First-principles data

NHNH adsorbed on the Cu (111) facet
functional: RPBE//rev-vdW-DF2
remark: the same calculation in rev-vdW-DF2 missed its lab check
adsorption energy (negative values indicate binding): -0.10 eV
formation energy relative to NH$_{3}$(g) and H$_{2}$(g): 3.16 eV

amorphous InGaZnO$_{4}$ quenched at 3 K/ps, In atom (neighbours O at 2.05, 2.16, 2.18, 2.27 and 2.32 Å; H at 2.02 Å; nearest metal Ga at 3.06 Å; 2.02 Å from the defect) at interstitial H (charge 0; as H on metal; nearest metals In at 2.0 Å, Ga at 2.1 Å, Ga at 2.7 Å, Ga at 2.7 Å and In at 2.8 Å)
functional: HSE06 on r²SCAN geometries
remark: a learned potential made the glass; the structure isn't a minimum in HSE06; this method's Ga and In couplings were 30 to 70% too small in two measured radicals; the isotropic part lacks core polarization; this form is never the stable one in HSE06
isotropic ¹¹⁵In HFCC: -210 MHz
¹¹⁵In A-tensor principal value (smallest by absolute value): -173 MHz
A$_{mid}$(¹¹⁵In) (hyperfine principal value of intermediate magnitude): -227 MHz
¹¹⁵In hyperfine coupling tensor principal component (largest in magnitude): -231 MHz

amorphous SiO$_{2}$ surface of 4.1 OH/nm² carrying the O-MoOCl$_{3}$* product of the MoOCl$_{4}$ step O-H* + MoOCl$_{4}$ → O-MoOCl$_{3}$* + HCl, H2 adsorbed, surface cell area 1.45 nm²
functional: r²SCAN+rVV10
remark: not checked against measurements; one patch of a glass that a learned potential made; the slab has a lower form
energy change on adsorption of the intact molecule (negative if bound): -0.02 eV

hafnon (HfSiO$_{4}$), B$_{Si}$, charge +1, spin 1, about C2v symmetry, nucleus: O with 1 B at 1.41 Å and 2 Hf at 2.17 to 2.28 Å, 2.46 Å from the atom with the most spin, mean of 2 alike
functional: r²SCAN on HSE06 geometries
remark: a lower, rearranged state exists; in a test radical the isotropic part was over 25% off the all-electron value
isotropic hyperfine interaction with the oxygen-17 nucleus: -8.31 MHz
anisotropic part b of the ¹⁷O hyperfine interaction (A∥ = a$_{iso}$ + 2b): 6.05 MHz

gaseous SiCl2, name: silicon dichloride
functional: B2GP-PLYP-D3(BJ)//ωB97X-D3(BJ)
remark: not checked against measurements
vertical EA: 0.88 eV
VDE (anion): 1.39 eV

reaction Rh(acac)(cod)(g) + 67/2 H2O2(g) → Rh(s) + 13 CO2(g) + 43 H2O(g), acac: acetylacetonate, cod: 1,5-cyclooctadiene
functional: ωB97M(2) with measured sublimation enthalpies
remark: the same calculation in ωB97M-V missed its lab check
enthalpy change of the reaction at 298 K: -110.80 eV

BF3 adsorbed on β-Si3N4(0001) with 6.0 OH and 6.0 NH per nm², coverage 0.67 per nm², intact
functional: rev-vdW-DF2//r²SCAN+rVV10
remark: not checked against measurements; the surface is metastable, as it has a lower form; a bond of the surface opens
E$_{ads}$ (negative for stable adsorption): -0.71 eV

monoclinic HfO$_{2}$, Co$_{i}$, N↑ − N↓ equivalent to 0 μB at q = -1 and 1 μB at q = -2
functional: DD-r²SCAN
remark: one charge is never the lowest (negative U); one vibration describes it poorly; from an extrapolated curve; such values missed their lab check
Huang–Rhys factor for lattice relaxation after the charge-state change -1 → -2, evaluated in charge state -2: 43

pristine Ru(0001), reaction [C2H5O]* + RuCp2 → C5H5* + [C2H5O]Ru(C5H5) (RuCp2 = bis(cyclopentadienyl)ruthenium) at a full inhibitor layer of ethanol (bound by EtOH → C2H5O* + ½ H2; 5.7 per nm²), surface cell area 1.57 nm²
functional: rev-vdW-DF2//r²SCAN+rVV10
remark: not checked against measurements; a lower path may exist; from a constrained structure, not a true saddle
energy of the transition state with respect to the separated reactants: 3.24 eV

pristine Mo(110), reaction RuCpEt(CO)2 → C9H9O2Ru* + H* (by C-H scission; RuCpEt(CO)2 = dicarbonyl(cyclopentadienyl)(ethyl)ruthenium), surface cell area 1.12 nm²
functional: r²SCAN+rVV10
Bader atomic charge of the Mo atom taking part in the reaction, at the transition state: 0.24 e
Bader atomic charge of the C atom taking part in the reaction, at the transition state: -0.34 e
Bader atomic charge of the H atom taking part in the reaction, at the transition state: -0.10 e

aqueous oxidation of the Ge-Ge bond of GeH3-GeH3 (a cluster model of germanium) by HO2⁻, +3 explicit H2O, 1 M etchant, 1-step oxidation
functional: ωB97M-V/SMD//B3LYP-D4
remark: this method missed its lab check
E$_{elec}$(RC) rel. to isolated reactants: -22.2 kJ/mol
ΔE$_{el}$(separated reactants → product complex): -373.6 kJ/mol

theta-Al$_{2}$O$_{3}$, V$_{Al}$–V$_{O}$ complex, charge +2, spin 3/2, on the Al site with 4 O at a mean 1.77 Å and the O site with 3 Al at a mean 1.83 Å, about Cs symmetry, nucleus: O with 3 Al at 1.79 to 1.94 Å, 4.77 Å from the atom with the most spin, mean of 2 alike
functional: HSE
remark: the ground state is unsure
smallest-magnitude principal value of the ¹⁷O hyperfine tensor: 11.3 MHz
principal component of A(¹⁷O) with the second-largest magnitude: 11.6 MHz
oxygen-17 hyperfine interaction tensor eigenvalue farthest from zero: -62.7 MHz
core correction A$_{1c}$ to the ¹⁷O Fermi-contact hyperfine coupling: 21.0 MHz

transfer of one oxygen atom from adsorbed MoO$_{2}$N to the Mo/N-terminated β-Mo$_{2}$N(001) surface to leave adsorbed MoON
functional: optB88-vdW//rev-vdW-DF2
remark: the same calculation in rev-vdW-DF2 missed its lab check
forward barrier E$_{a}$,fwd, referenced to the adsorbed reactant: 1.09 eV

wurtzite CdSe (space group P63mc), Ge on Se's site
functional: DD-RSH-CAM
nearest-neighbour Ge–Cd distance, charge state -1: 2.56 Å
off-center distance of the Ge dopant, charge state -1: 0.10 Å

beta-Ga2O3 (space group C2/m), Li on Ga's site next to interstitial H, in its lowest form at each charge
functional: HSE
remark: not checked against measurements
transition level ε(−1/0) measured from the VBM: 1.34 eV
pressure derivative of the (0/-1) level position above the valence-band maximum: -7 meV/GPa
pressure coefficient of the (0/-1) transition level relative to the conduction band, as depth below the CBM: 53 meV/GPa

polar orthorhombic (Pca21) HfO2 with Ca on 3.12% of the cation sites and compensating vacancies on 1.56% of the O sites, (111) film at -1% biaxial strain, one quasi-random Hf31CaO63 cell
functional: r²SCAN
remark: not checked against measurements
cell length a: 5.227 Å
unit-cell dimension along the b axis: 5.018 Å
lattice parameter c: 5.063 Å

Si$_{36}$N$_{22}$C$_{28}$H$_{54}$ model of a-SiCN:H at 39 at% H, reaction Si-C + H2S → Si-SH + H-C of one molecule with one Si-C bond, single representative site, bond length 1.85 Å, nearest neighbors 1 H, 1 N and 2 C for the attacked Si and 1 H and 3 Si for the leaving C, whose other bonds lie at 106°, 110° and 116° to the breaking bond
functional: PBE0-D3(BJ) on r²SCAN+rVV10 geometries
remark: barely checked against measurements; the glass is a bond-switching model; probably about 0.2 eV too low, to judge by coupled cluster on molecules
energy of the transition state with respect to the separated reactants (free molecule and glass): 2.81 eV
activation energy E$_{a}$ from the lowest-energy pre-reaction state at the bond: 3.13 eV

boron interstitial solute in the (101)[010] symmetric tilt grain boundary of the θ-CuAl$_{2}$ phase, 0.92 nm² per solute atom
functional: RPBE
remark: not checked against measurements; a lower structure of the clean boundary exists
free-surface minus interface segregation energy per solute atom (Rice-Wang, negative = embrittling), with the solute at its as-cleaved surface site: 0.10 eV

Si(001)-2x1 with a chemisorbed H layer, band of the antisymmetric B-H stretch of BH2 bonded to two Ge (one mode per cell) at the reacting site after the step BH3(g) + H* → BH2* + H2(g) (at a surface Ge atom next to Ge), 2.4 nm² surface cell
functional: r²SCAN+rVV10
remark: the product may have lower forms
ν̃_harm: 2588 1/cm
0→1 transition wavenumber (Morse oscillator estimate): 2485 1/cm
harmonic wavenumber after deuteration (H → D): 1936 1/cm

BaPdSb2 (space group Cmcm), r2SCAN structure, axes a < c < b
functional: LAK
remark: without dispersion, so weakly bound layers or chains may lie too far apart
G/A (ballistic) across (111): 0.307 ×10¹⁵ S/m²

(0001) graphite surface, one impact of a neutral 66 eV Ar atom, normal incidence, impact parameters 0.70 and 0.72 Å to two top-layer C atoms, slab at 0 K, depth measured from the topmost host atom, positive inward
functional: r²SCAN molecular dynamics
remark: one trajectory, not a mean
projectile KE after 23.8 fs: 14.44 eV
projectile KE after 31.4 fs: 13.32 eV
projectile KE after 135.1 fs: 2.69 eV
projectile KE after 305.7 fs: 0.04 eV
projectile KE after 476.9 fs: 1.42 eV
projectile KE after 681.1 fs: 0.05 eV

vanadium–zinc neutral-atom pair in isolation, energetically most favorable electronic state identified
functional: scalar-relativistic r²SCAN
ε$_{HOMO}$(R = 0.25 Å): -5.00 eV
ε$_{HOMO}$(R = 0.3 Å): -5.67 eV
ε$_{HOMO}$(R = 0.35 Å): -5.49 eV
ε$_{HOMO}$(R = 0.4 Å): -5.95 eV
ε$_{HOMO}$(R = 0.45 Å): -5.16 eV
ε$_{HOMO}$(R = 0.5 Å): -3.95 eV

otherwise hydrogen-covered germanium (110) surface, reaction SnH4(g) → SnH3* + H* (dissociative adsorption) at two bonded surface atoms (bare Ge and bare Ge), 1.36 nm² supercell
functional: transition-state theory on rev-vdW-DF2//r²SCAN+rVV10
remark: r2SCAN+rVV10 missed its lab check on barriers
log10(rate/s⁻¹) per free site from the gas at 1 Torr, 300 °C: 1.2
log10(rate/s⁻¹) per free site from the gas at 1 Torr, 400 °C: 1.3
log10(rate/s⁻¹) per free site from the gas at 1 Torr, 500 °C: 1.5
log k (base 10, s⁻¹) referenced to the adsorbed state, T = 300 °C: 8.3
log k (base 10, s⁻¹) referenced to the adsorbed state, T = 400 °C: 8.9
log k (base 10, s⁻¹) referenced to the adsorbed state, T = 500 °C: 9.3

the reaction SiH2F2* → SiH2F* + F* on Co/Si-terminated CoSi(100)
functional: r²SCAN+rVV10//rev-vdW-DF2
remark: the same calculation in rev-vdW-DF2 missed its lab check; it probably has a faster way to split; the slab's lower magnetic state isn't used
forward barrier E$_{a}$,fwd, referenced to the adsorbed reactant: 0.44 eV
TS energy vs. gas-phase reactant: -1.01 eV

adlayer of acac on Al-terminated RuAl(100), 1.07 nm² cell, acac: acetylacetonate
functional: optB88-vdW//rev-vdW-DF2
remark: not checked against measurements; a forced packing, past saturation
adsorbate formation energy, averaged over all adsorbates at 5.6/nm², with respect to CH$_{4}$(g), H$_{2}$O(g) and H$_{2}$(g): 3.89 eV

a shorted capacitor of tetragonal (P4mm) KNbO3 (001) between Pd(001) electrodes, 17 cation planes thick, ending in NbO2, fcc Pd strained to fit the film, abrupt single-domain model, planes counted from the interface that the polarization points away from
functional: r²SCAN+rVV10
remark: not checked against measurements
mean QTAIM charge of the cations in cation plane 1: 2.65 e
mean QTAIM charge of the cations in cation plane 2: 0.83 e
mean QTAIM charge of the cations in cation plane 3: 2.85 e
mean QTAIM charge of the cations in cation plane 4: 0.83 e
mean QTAIM charge of the cations in cation plane 5: 2.86 e
mean QTAIM charge of the cations in cation plane 6: 0.83 e

gaseous CHI, name: iodomethylene
functional: CCSD(T)//ωB97X-D3(BJ)
remark: not checked against measurements
VDE (anion): 1.78 eV

the aqueous cleavage of the Si-N bond of Si(NH2)2(OH)-NHSiH3 (a cluster model of silicon nitride) by OH⁻, no further explicit waters, etchant at 1 mol/L, associative path
functional: r²SCAN-D4/SMD//B3LYP-D4
remark: this method missed its lab check; with so few waters the separated reactants lie too high, so the etchant seems too reactive
complexation free energy at 25 °C (reactant complex minus separated reactants): -38.6 kJ/mol
Gibbs free energy of the first transition state (Si-O bond formation and H transfer) relative to the separated reactants at 25 °C: 27.3 kJ/mol
Gibbs free energy change for forming the intermediate adduct from the separated reactants at 25 °C: -14.6 kJ/mol
Gibbs free energy ΔG at 25 °C of the second transition state, in which the Si–N bond breaks and H is transferred, referenced to infinitely separated reactants: 31.7 kJ/mol
Gibbs free energy of the product complex relative to the separated reactants at 25 °C: -53.5 kJ/mol